| Formula | Symmetry | System | measured | Theory | Remark | E_f [eV/atom] |
|---|---|---|---|---|---|---|
| orthorhombic Co3Al | Immm | - | - | DFT-PBE | - | -0.20 |
| trigonal MgSnAs2 | P3m1 | - | - | revPBE | - | -0.26 |
| rutile NbO2 | - | - | formation enthalpy = -797 kJ/mol (rutile type) | AM05 | doubtful: it includes the strain energy of another functional's geometry | -2.48 |
| cubic GeCo | Pm-3m | spins ferromagnetic | - | DFT (LDA) | doubtful: it includes the strain energy of another functional's geometry | 0.02 |
| trigonal In2AlP2As | P3m1 | - | - | PET-MAD-S 1.6 (machine-learned potential) | - | -0.44 |
| orthorhombic RbYOSe | Pmm2 | - | - | DFT-PBE | doubtful: it includes the strain energy of another functional's geometry | -1.96 |
| orthorhombic ordered Ca0.5Sr0.5RuO3 | Imm2 | - | - | revPBE | - | -1.76 |
| trigonal PbSi3C2Ge2 | P3m1 | - | - | DFT-PBEsol | - | 0.15 |
| MoSe2 | - | freestanding sheet | - | rSCAN | doubtful: it includes the strain energy of another functional's geometry | -0.64 |
| Nb2CGa MAX phase | P63/mmc | - | - | MACE-MPA-0 (machine-learned potential) | - | -0.56 |
| Sn2GeSiO8 | I-4 | - | - | MACE-MPA-0+D3(BJ) (machine-learned potential) | - | -2.06 |
| orthorhombic ordered PtGe0.25Si0.75 | Cmc2_1 | - | - | DFT-PBE | - | -0.60 |
| orthorhombic TlGaTeSe | Ama2 | - | - | DFT-r2SCAN | doubtful: it includes the strain energy of another functional's geometry | -0.55 |
| orthorhombic Nd2Mn3Sn2Ge3 | Ibam | - | - | DFT-PBE | - | -0.33 |
| rhombohedral CaIn2ZrO6 | R32 | - | - | DFT-PBE | - | -2.20 |
| Ge2TiSbTe5 | P3m1 | - | - | rev-vdW-DF2 | - | -0.23 |
| SnGe3 | P3m1 | - | - | DFT (LDA) | - | 0.07 |
| rhombohedral ZrSiC2 | R3m | - | - | DFT-PBE | doubtful: it includes the strain energy of another functional's geometry | 0.00 |
| tetragonal Li2VSe2 | P-4m2 | - | - | DFT-PBE | - | -0.82 |
| hexagonal SnC | P6_3/mmc | - | - | PET-OMat-S (machine-learned potential) | doubtful: it includes the strain energy of another functional's geometry | 1.28 |
| orthorhombic ordered Al0.25In0.75P0.25As0.75 | Amm2 | - | - | vdW-DF-cx | doubtful: it includes the strain energy of another functional's geometry | -0.26 |
| trigonal Al3As2Sb | P3m1 | - | - | DFT-r2SCAN | - | -0.47 |
| tetragonal BaCdPF | P4/nmm | - | - | DFT-PBEsol | - | -1.84 |
| monoclinic ordered Hf0.25Zr0.5Ti0.25Si | Pm | - | - | DFT-PBE | - | -0.85 |